Q: What does r2SCAN give for Ni6GaB2 in Immm?
A: The spectral extent of optical hyperbolicity is 0.00 eV and the average imaginary part of the interband relative permittivity (800–2500 nm) is 53.

Task: estimate the r²SCAN+rVV10 shifted to the HSE06 gap result for KLiSrCl4 in P21/m.
Answer: n∞ 1.64, electronic contribution to the dielectric constant 2.69, 589 nm refractive index 1.66, Δn (long-wavelength limit) 0.018, Δn at 589 nm 0.018 and Abbe value 49

Task: estimate the r²SCAN shifted to the HSE06 gap result for BaSr(SeO3)2 in R-3.
Answer: energy at which direct absorption first reaches 1 per micrometre 5.95 eV, calculated absorption threshold measured from the band-gap energy 0.29 eV, energy at which direct absorption first reaches 10 per micrometre 5.99 eV, direct optical absorption coefficient α at λ = 589 nm 0.00 per μm and maximum theoretical PV efficiency for a 0.5-micrometer-thick absorber (direct absorption only) 0.0 %

Q: What does r2SCAN give for FeTa₄W₃ in Pmmm?
A: The mean atomic volume is 16.2 Å³/atom.